First-principles data

With DFT-r2SCAN, we obtain for orthorhombic Zr2RhGe (Pmc21) an absorption cross section per unit volume of a small sphere in water from 400 to 700 nm of 13 μm²/μm³ and an absorption cross section per unit volume of a small sphere in water from 700 to 1350 nm of 4.0 μm²/μm³.
Calculations on Ti2NbPd (P4/mmm) with DFT-r2SCAN yield an absorption cross section per unit volume of a small sphere in water from 400 to 700 nm of 14 μm²/μm³ and an absorption cross section per unit volume of a small sphere in water from 700 to 1350 nm of 4.0 μm²/μm³.